Calculated properties

Within r2SCAN+SOC, holes in KIn3Cr2O8(OH)6 (R-3m) is found to have a Seebeck coefficient at 900 K and a carrier concentration of 1e+18 cm⁻³ of 714 μV/K, a Seebeck coefficient at 900 K and a carrier concentration of 1e+19 cm⁻³ of 516 μV/K, a Seebeck coefficient at 900 K and a carrier concentration of 1e+20 cm⁻³ of 319 μV/K and a Seebeck coefficient at 900 K and a carrier concentration of 1e+21 cm⁻³ of 138 μV/K.

Within HSE06+SOC, holes in rock-salt KH is found to have a Seebeck coefficient at 900 K and a carrier concentration of 1e+18 cm⁻³ of 891 μV/K, a Seebeck coefficient at 900 K and a carrier concentration of 1e+19 cm⁻³ of 693 μV/K, a Seebeck coefficient at 900 K and a carrier concentration of 1e+20 cm⁻³ of 495 μV/K and a Seebeck coefficient at 900 K and a carrier concentration of 1e+21 cm⁻³ of 297 μV/K.

Within r2SCAN+SOC, holes in Hg2GeSiP4 (I-4) (remark: The undoped crystal's own electrons and holes change the coefficient by 10 μV/K or more up to 10¹⁸ per cm³ at 900 K, and the second set's often at heavier doping and lower temperature too. Those values hang on the gap, and on giving electrons and holes the same relaxation time. r2SCAN usually makes a gap too narrow. HSE06 gives these bands a gap of 1.43 eV) is found to have a Seebeck coefficient at 900 K and a carrier concentration of 1e+18 cm⁻³ of 647 μV/K, a Seebeck coefficient at 900 K and a carrier concentration of 1e+19 cm⁻³ of 476 μV/K, a Seebeck coefficient at 900 K and a carrier concentration of 1e+20 cm⁻³ of 290 μV/K and a Seebeck coefficient at 900 K and a carrier concentration of 1e+21 cm⁻³ of 137 μV/K.

Holes in Cd3BeS4 (cadmium beryllium sulfide) (I-42m) was studied in HSE06+SOC, where its Seebeck coefficient at 900 K and a carrier concentration of 1e+18 cm⁻³ equals 758 μV/K, its Seebeck coefficient at 900 K and a carrier concentration of 1e+19 cm⁻³ equals 560 μV/K, its Seebeck coefficient at 900 K and a carrier concentration of 1e+20 cm⁻³ equals 364 μV/K and its Seebeck coefficient at 900 K and a carrier concentration of 1e+21 cm⁻³ equals 183 μV/K.

Within HSE06+SOC, holes in BaAu2F12 (barium gold fluoride) (P-4m2) is found to have a Seebeck coefficient at 900 K and a carrier concentration of 1e+18 cm⁻³ of 815 μV/K, a Seebeck coefficient at 900 K and a carrier concentration of 1e+19 cm⁻³ of 616 μV/K, a Seebeck coefficient at 900 K and a carrier concentration of 1e+20 cm⁻³ of 418 μV/K and a Seebeck coefficient at 900 K and a carrier concentration of 1e+21 cm⁻³ of 219 μV/K.

Within r2SCAN+SOC, holes in In7AlSb8 (indium aluminum antimonide) (F-43m) (remark: The undoped crystal's own electrons and holes change the coefficient by 10 μV/K or more up to 10¹⁸ per cm³ at 300 K, up to 10¹⁹ at 600 K and up to 10¹⁹ at 900 K, and the second set's often at heavier doping and lower temperature too. Those values, of which some even have their sign reversed, hang on the gap, and on giving electrons and holes the same relaxation time. r2SCAN usually makes a gap too narrow. HSE06 gives these bands a gap of 0.38 eV) is found to have a Seebeck coefficient at 900 K and a carrier concentration of 1e+18 cm⁻³ of -65 μV/K, a Seebeck coefficient at 900 K and a carrier concentration of 1e+19 cm⁻³ of 177 μV/K, a Seebeck coefficient at 900 K and a carrier concentration of 1e+20 cm⁻³ of 187 μV/K and a Seebeck coefficient at 900 K and a carrier concentration of 1e+21 cm⁻³ of 65 μV/K.

Electrons in InSbS (Cm) was studied in r2SCAN+SOC (remark: The undoped crystal's own electrons and holes change the coefficient by 10 μV/K or more up to 10¹⁸ per cm³ at 900 K, and the second set's often at heavier doping and lower temperature too. Those values hang on the gap, and on giving electrons and holes the same relaxation time. r2SCAN usually makes a gap too narrow. HSE06 gives these bands a gap of 1.22 eV), where its Seebeck coefficient at 900 K and a carrier concentration of 1e+18 cm⁻³ equals -538 μV/K, its Seebeck coefficient at 900 K and a carrier concentration of 1e+19 cm⁻³ equals -372 μV/K, its Seebeck coefficient at 900 K and a carrier concentration of 1e+20 cm⁻³ equals -206 μV/K and its Seebeck coefficient at 900 K and a carrier concentration of 1e+21 cm⁻³ equals -98 μV/K.

Within HSE06+SOC, holes in scheelite-type SrCrO4 is found to have a Seebeck coefficient at 900 K and a carrier concentration of 1e+18 cm⁻³ of 858 μV/K, a Seebeck coefficient at 900 K and a carrier concentration of 1e+19 cm⁻³ of 659 μV/K, a Seebeck coefficient at 900 K and a carrier concentration of 1e+20 cm⁻³ of 461 μV/K and a Seebeck coefficient at 900 K and a carrier concentration of 1e+21 cm⁻³ of 265 μV/K.

Within HSE06+SOC, electrons in columbite-type MgV2O6 (remark: The electrons are so heavy that they may hop rather than move in bands, which the calculation assumes) is found to have a Seebeck coefficient at 900 K and a carrier concentration of 1e+18 cm⁻³ of -840 μV/K, a Seebeck coefficient at 900 K and a carrier concentration of 1e+19 cm⁻³ of -642 μV/K, a Seebeck coefficient at 900 K and a carrier concentration of 1e+20 cm⁻³ of -443 μV/K and a Seebeck coefficient at 900 K and a carrier concentration of 1e+21 cm⁻³ of -246 μV/K.

Within HSE06+SOC, holes in InAl(BO3)2 (R-3) is found to have a Seebeck coefficient at 900 K and a carrier concentration of 1e+18 cm⁻³ of 893 μV/K, a Seebeck coefficient at 900 K and a carrier concentration of 1e+19 cm⁻³ of 695 μV/K, a Seebeck coefficient at 900 K and a carrier concentration of 1e+20 cm⁻³ of 496 μV/K and a Seebeck coefficient at 900 K and a carrier concentration of 1e+21 cm⁻³ of 298 μV/K.

Within HSE06+SOC, holes in YAgF4 (yttrium silver fluoride) (P4/mmm) (remark: The holes are so heavy that they may hop rather than move in bands, which the calculation assumes) is found to have a Seebeck coefficient at 900 K and a carrier concentration of 1e+18 cm⁻³ of 909 μV/K, a Seebeck coefficient at 900 K and a carrier concentration of 1e+19 cm⁻³ of 710 μV/K, a Seebeck coefficient at 900 K and a carrier concentration of 1e+20 cm⁻³ of 512 μV/K and a Seebeck coefficient at 900 K and a carrier concentration of 1e+21 cm⁻³ of 312 μV/K.

Within HSE06+SOC, electrons in perovskite CaSnO3 is found to have a Seebeck coefficient at 900 K and a carrier concentration of 1e+18 cm⁻³ of -516 μV/K, a Seebeck coefficient at 900 K and a carrier concentration of 1e+19 cm⁻³ of -320 μV/K and a Seebeck coefficient at 900 K and a carrier concentration of 1e+20 cm⁻³ of -141 μV/K.